First-principles data

- Sr₄As₂O (I4/mmm): ensemble Monte Carlo (on r2SCAN's valleys corrected by HSE06) mean electron velocity over the first 50 nm of travel (E = 20 kV/cm) 0.23 10⁷ cm/s, electron drift velocity at 20 kV/cm 0.242 10⁷ cm/s